Simulation summary

With r2SCAN+rVV10, we obtain for SrThS3 [Pnma] a distance between the nearest thorium and sulfur atoms of 2.75 Å and a distance between the nearest strontium and sulfur atoms of 2.92 Å.
With DFT-r2SCAN, we obtain for AuTi5N4 [R-3m, #166] a distance between the nearest titanium and nitrogen atoms of 2.06 Å and a distance between the nearest gold and titanium atoms of 2.84 Å.
Calculations on ThGeS4 [I4_1/amd, #141] with r2SCAN+rVV10 yield a distance between the nearest germanium and sulfur atoms of 2.20 Å and a distance between the nearest thorium and sulfur atoms of 2.87 Å.
Calculations on Y6Co2Cu [Immm, #71] with DFT-r2SCAN yield a Co–Co nearest-neighbor distance of 2.17 Å, a distance between the nearest yttrium and cobalt atoms of 2.75 Å and a distance between the nearest yttrium and copper atoms of 2.99 Å.
With DFT-r2SCAN, we obtain for K2Zn2O3 [P2_1/c, #14] a distance between the nearest zinc and oxygen atoms of 1.93 Å and a distance between the nearest potassium and oxygen atoms of 2.59 Å.
With r2SCAN+rVV10, we obtain for KEuCu2Te4 [P4mm, #99] a distance between the nearest copper and tellurium atoms of 2.62 Å, a Te–Te nearest-neighbor distance of 3.11 Å, a distance between the nearest europium and tellurium atoms of 3.28 Å and a distance between the nearest potassium and tellurium atoms of 3.48 Å.
With DFT-r2SCAN, we obtain for VPd5Cu2 [I4/mmm, #139] a distance between the nearest palladium and copper atoms of 2.61 Å, a Pd–Pd nearest-neighbor distance of 2.72 Å and a distance between the nearest vanadium and palladium atoms of 2.72 Å.
Calculations on Sr4HfZr3O12 [P-1] with DFT-r2SCAN yield a distance between the nearest hafnium and oxygen atoms of 2.09 Å, a distance between the nearest zirconium and oxygen atoms of 2.09 Å and a distance between the nearest strontium and oxygen atoms of 2.52 Å.
Calculations on La2Ir3Al [R-3m, #166] with DFT-r2SCAN yield a distance between the nearest iridium and aluminum atoms of 2.61 Å and a distance between the nearest lanthanum and iridium atoms of 2.97 Å.
Calculations on La3InAl2 [P-3m1, #164] with DFT-r2SCAN yield a distance between the nearest lanthanum and aluminum atoms of 3.27 Å and a distance between the nearest lanthanum and indium atoms of 3.35 Å.
With DFT-r2SCAN, we obtain for Mn2Ir [Pnma, #62] a distance between the nearest manganese and iridium atoms of 2.64 Å and a Mn–Mn nearest-neighbor distance of 2.66 Å.
With DFT-r2SCAN, we obtain for RbH2AsO3Se [Cm, #8] a distance between the nearest hydrogen and oxygen atoms of 1.01 Å, a distance between the nearest arsenic and oxygen atoms of 1.68 Å, a distance between the nearest arsenic and selenium atoms of 2.23 Å and a distance between the nearest rubidium and oxygen atoms of 3.07 Å.
Calculations on La6IrPt2N [P21/c] with DFT-r2SCAN yield a distance between the nearest lanthanum and nitrogen atoms of 2.56 Å, a distance between the nearest lanthanum and iridium atoms of 2.83 Å and a distance between the nearest lanthanum and platinum atoms of 2.95 Å.
Calculations on KAg3F4 [Pm-3n, #223] with DFT-r2SCAN yield a distance between the nearest silver and fluorine atoms of 2.29 Å and a distance between the nearest potassium and fluorine atoms of 2.81 Å.
Calculations on Cu2MnGaS4 [I-42m, #121] with DFT-r2SCAN yield a distance between the nearest copper and sulfur atoms of 2.28 Å, a distance between the nearest gallium and sulfur atoms of 2.29 Å and a distance between the nearest manganese and sulfur atoms of 2.36 Å.
With DFT-r2SCAN, we obtain for Ag4Zn3Al [P4/mmm, #123] a distance between the nearest silver and zinc atoms of 2.72 Å and a distance between the nearest silver and aluminum atoms of 2.75 Å.